Crystal  Space group  Case  Method  Remark  Result
MAB phase Mn₂AlB₂  -  (010) surface  PET-MAD, on structures that it relaxed and DFT didn't  on (010), next to Mn  Ea(CH₄(g) dissociative adsorption, MLIP//MLIP) 0.175 eV; ΔE‡(CH₄* dissociation, MLIP//MLIP) 0.63 eV; MLIP transition-state energy for CH₄ dissociation on MLIP-relaxed structures 0.18 eV; dissociative adsorption energy of CH₄ with fragments on neighboring sites, relaxed and evaluated with a machine-learned potential -0.27 eV
FeAl  P4/mmm, No. 123  (110) surface  PET-MAD, on structures that it relaxed and DFT didn't  on (110), next to Fe  Ea(CH₄(g) dissociative adsorption, MLIP//MLIP) 0.884 eV; ΔE‡(CH₄* dissociation, MLIP//MLIP) 0.96 eV; MLIP transition-state energy for CH₄ dissociation on MLIP-relaxed structures 0.88 eV